{"formula": "ZrPtS4", "sg": "P2/m", "xc": "DFT (LDA)", "harmonic average of the effective mass of holes over crystal directions [m_e]": 0.439}
{"formula": "EuIn2Si2", "sg": "P4mm", "case": "on the lattice of CaIn2Si2", "xc": "DFT (PBEsol)", "maximum atom-resolved spin moment [μB]": 6.567}
{"formula": "CoCu3", "sg": "P4/mmm", "xc": "DFT (r2SCAN)", "average DOS within approximately ±0.2 eV of the Fermi level [states/eV per atom]": 0.476, "average band velocity magnitude at EF [10⁵ m/s]": 4.781, "DOS spin polarization near EF [%]": -44.20, "maximum atom-resolved spin moment [μB]": 1.871}
{"formula": "VFeTiO5", "sg": "Cm", "xc": "DFT (r2SCAN)", "maximum atom-resolved spin moment [μB]": 3.542}
{"formula": "CuPt-type InGaP2", "xc": "DFT (r2SCAN)", "min. optical phonon freq. at Γ (imag. as negative) [cm⁻¹]": 67.77}
{"formula": "Si2CGe", "sg": "P-4m2", "xc": "DFT (LDA)", "formation enthalpy [eV per atom]": 0.3}
{"formula": "Sc3GaN4", "sg": "P4/mmm", "case": "on the lattice of Sc3InN4", "xc": "PET-OMat-S (machine-learned potential)", "single-crystal elastic constant C44 [GPa]": 141.5, "ν_VRH": 0.198, "longitudinal acoustic velocity (polycrystalline average) [km/s]": 8.120, "transverse elastic wave velocity in the polycrystal [km/s]": 4.981, "elastic Debye temperature θD [K]": 716.4}
{"formula": "WMoSeS2Te", "case": "sheet", "xc": "HSE06@PBE", "calculated smallest direct gap [eV]": 2.220}
{"formula": "NaLiNi6Ge4", "sg": "Immm", "xc": "DFT (PBE)", "atomic volume [Å3/atom]": 14}
{"formula": "wurtzite GaSb", "sg": "P6_3mc", "xc": "PBE+D3(BJ)", "min. optical phonon freq. at Γ (imag. as negative) [cm⁻¹]": 31.87}
{"formula": "In2SeS", "sg": "Pmn2_1", "xc": "PET-MAD-S 1.6 (machine-learned potential)", "remark": "doubtful: it relaxed to a cell whose proportions differ from the given one's by over 8%", "formation enthalpy [eV per atom]": -0.7}
{"formula": "beta-Si3N4", "case": "+1% uniaxial strain along [11-20]", "xc": "DFT (PBE)", "calculated smallest direct gap [eV]": 4.469, "expt.": "unstrained Si3N4 (γ, spinel, Fd-3m): band gap = 5.05 eV"}